Relaxed structures from a DFT study of the aqueous cleavage of the Hf-N bond of Hf(OH)3-NHHf(OH)3 (a cluster model of the oxidised surface of a nitride of Hf) by acid hydrolysis with H3O⁺; 3 further explicit waters, hydrolysis

They can include metastable forms and fragments. Learned potentials proposed many of the starting structures.

The reactants' complex (16 H, 2 Hf, 1 N and 10 O atoms, charge +1, singlet), relaxed in B3LYP-D4 in a continuum of water:
29
pbc="F F F"
O 0.988 1.717 2.95
Hf 0.793 0.038 1.873
O 1.359 -1.532 0.654
O -0.187 -1.041 3.242
N -1.095 0.553 0.762
Hf -1.416 0.26 -1.446
O -1.488 -0.379 -3.66
O 0.547 0.615 -1.98
O 2.92 -0.337 2.677
O 1.789 1.247 0.204
O -3.195 -0.665 -1.405
O -0.573 -1.829 -1.043
O -2.095 2.125 -1.698
H 1.658 2.41 3.006
H 0.217 -1.815 -0.404
H -0.501 -1.952 3.173
H -1.281 1.546 0.947
H -2.352 -0.463 -4.096
H 1.088 0.024 -2.522
H 3.168 0.045 3.535
H -1.855 0.055 1.238
H 1.788 2.211 0.309
H 1.386 1.049 -0.708
H -3.511 -1.531 -1.689
H -0.891 0.045 -4.298
H -1.581 2.939 -1.783
H -1.198 -2.49 -0.707
H 2.22 -1.613 0.221
H 3.298 -1.231 2.649
